Simulation summary

ωB97M-V//ωB97X-D3(BJ) run on gas-phase dissociative ionization e⁻ + TeH(NEt2) → TeH⁺ + NEt2 + 2 e⁻ (remark: not checked against measurements) finished: thermodynamic threshold (T = 0 K) = 10.65 eV
HSE06 ΔSCF on r2SCAN+rVV10 geometries run on dehydrated amorphous SiO2 with strained, exposed Si sites and 1.4 free OH/nm², N atom (bonded to 2 C and Zr, and to Si of the surface; one of 2 alike) of intact adsorbed ZrCp(NMe2)3, adsorbed at a surface density of 0.69 × 10¹⁴ per cm² (remark: not checked against measurements; one small patch, and a learned potential made the glass; the surface is metastable, as it has a lower form; partly dissociated, with a bond stretched by over 18%; at best metastable, as a reacted form is lower) finished: N 1s core-level binding-energy shift relative to N bonded to 2 C and Zr in gaseous ZrCp(NMe2)3, averaged over 3 such atoms = 2.30 eV
DFT (r2SCAN) run on amorphous 2:1:2 indium-gallium-zinc oxide, O atom (bonded to 3 In and 1 Zn; to 2 In and 1 Zn without the defect; 2.51 Å from the defect) at interstitial H (charge -1; as H on metal; nearest metals In at 1.8 Å, In at 2.0 Å, Zn at 2.4 Å, Zn at 2.7 Å and In at 3.2 Å) (remark: such values missed their lab check; a learned potential made the glass; usually not the lowest form at this charge) finished: electric quadrupole coupling constant C_Q of the O-17 nucleus = 1.72 MHz, EFG asymmetry parameter η = 0.67
transition-state theory with Eckart tunneling on ωB97M-V//ωB97X-D3(BJ) run on gas-phase addition Mo((CH3)3CN)2Cl2 + SiH4 → MoH(SiH3NC(CH3)3)((CH3)3CN)Cl2 (remark: not checked against measurements; may be far slower at low pressure) finished: log₁₀ of the rate coefficient in cm³ molecule⁻¹ s⁻¹ at 100 °C in the high-pressure limit = -26.2, log₁₀ of the rate coefficient in cm³ molecule⁻¹ s⁻¹ at 200 °C in the high-pressure limit = -23.7, log₁₀ of the rate coefficient in cm³ molecule⁻¹ s⁻¹ at 300 °C in the high-pressure limit = -22.0, log₁₀ of the rate coefficient in cm³ molecule⁻¹ s⁻¹ at 400 °C in the high-pressure limit = -20.8